[DFT-r2SCAN] CoTaO₄ (I4₁md, no. 109): mass density = 8.22 g/cm³, energy relative to competing phases = 65 meV/atom, cohesive energy of the solid = 6.30 eV per atom
[r2SCAN+rVV10] Li₄Hg₂₉Mn₂Se₃₂ (Cmm2, no. 35): formation energy per atom = -0.3 eV per atom
[r2SCAN+rVV10] Cs₃SbS₄ (cesium tetrathioantimonate) (Pnma, no. 62), (101) slab: specific surface energy = 0.3 J/m²
[DFT-r2SCAN] Pt₇Al(111) surface (Fm3̄m, no. 225): specific surface energy = 1.6 J/m²
[DFT-r2SCAN] Zr (zirconium) (P6₃/mmc, no. 194): K_0 = 90 GPa; vs experimental value: Zr (hcp, P63/mmc): bulk modulus = 89.8 GPa (polycrystal, 298 K)
[r2SCAN+rVV10] W23Sn3Bi3 (P4/nmm): formation energy per atom = 0.0 eV per atom
[DFT-r2SCAN] NiZr₂Te₄ (P3̄m1, no. 164), spin polarisation off: formation energy per atom = -0.9 eV per atom
[DFT-HSE06] GdTiNbO6 (P21/c): computed direct gap E_g^dir = 5.04 eV, mass density = 6.09 g/cm³, energy relative to competing phases = 11 meV/atom
[DFT-r2SCAN] Ti₃₂Ge₁₆O (P6̄m2, no. 187), spin polarisation off: atomic volume = 16 Å3/atom
[DFT-HSE06] K8SiTe3F6 (Pm-3m): computed band gap = 3.2 eV
[DFT-r2SCAN] ScAg₅ (P6̄2m, no. 189): formation energy per atom = -0.1 eV per atom
[DFT-r2SCAN] IrAg71Al8 (P4/m), (001) surface, slab: large: r2SCAN E_ad(H₂O) = -0.40 eV, r2SCAN E_ad(NH₃) = -0.74 eV, ΔE_ad(H₂O) − ΔE_ad(NH₃) from DFT with r²SCAN = 0.34 eV